DFT results

ZnCaGe (P6_3/mmc, hexagonal) | r²SCAN | plasma frequency 2.53 eV | rms Fermi velocity 4.82 ×10⁵ m/s | resistivity times mean free path 40.5 ×10⁻¹⁶ Ω m² | lowest plasma frequency 2.23 eV | highest plasma frequency 2.66 eV | resistivity times mean free path along best axis 39.4 ×10⁻¹⁶ Ω m²
Bi2Ba2O2S3 (C2/m, monoclinic) | r²SCAN shifted to the HSE06 gap + spin-orbit coupling | refractive index at long wavelengths 2.77 | electronic permittivity 7.67 | refractive index at 589 nm 3.34 | birefringence at long wavelengths 0.786 | birefringence at 589 nm 1.477 | onset of direct absorption at 1 per μm 1.88 eV
Ca2Pd4Si3 (Cmce) | r²SCAN | states at the Fermi level per eV per atom of its element (Ca 3d) 0.33 | states at the Fermi level per eV per atom of its element (Pd 4d) 0.27 | states at the Fermi level per eV per atom of its element (Si 3p) 0.49
Y4Mg3 (P6/mmm) | r²SCAN | states at the Fermi level 1.54 per eV per atom
InMgYS4 (Imma, orthorhombic) | r²SCAN | mean Bader charge (Y) 2.05 e | mean Bader charge (Mg) 1.71 e | mean Bader charge (In) 1.41 e | mean Bader charge (S) -1.29 e
SrNaB5O9 (P2_1/c, monoclinic) | r²SCAN | distance to the next valence band 0.00 eV
ScZnGe (P63/mmc) | r²SCAN | mean Bader charge (Sc) 1.54 e | mean Bader charge (Zn) -0.32 e | mean Bader charge (Ge) -1.22 e
SnCuCe (P6_3mc, hexagonal) | r²SCAN (remark: metallic, and in good metals electrons carry most of the heat) | bulk over shear modulus 1.56 | longitudinal sound speed 4.09 km/s | transverse sound speed 2.40 km/s | mean sound speed 2.66 km/s | Debye temperature 276 K | minimum lattice thermal conductivity 0.60 W/(m K)
CdBaO2 (Pnma, orthorhombic) | r²SCAN | hole mass (along a) 0.73 m_e | hole mass (along c) 4.0 m_e | hole mass (along b) 7.1 m_e
ULiRbTe3 (Cmcm, orthorhombic) | r²SCAN+rVV10 | mean Bader basin volume (Rb) 29.3 Å³ | mean Bader basin volume (Li) 3.8 Å³ | mean Bader basin volume (U) 22.9 Å³ | mean Bader basin volume (Te) 49.4 Å³
Hg2TlRbSe4 (I222, orthorhombic) | r²SCAN+rVV10 | energy of formation -0.52 eV/atom
Mn2IrAl (F-43m) | r²SCAN | states at Fermi level with spin-orbit coupling 0.59 per eV per atom | cohesive energy with spin-orbit coupling 4.64 eV/atom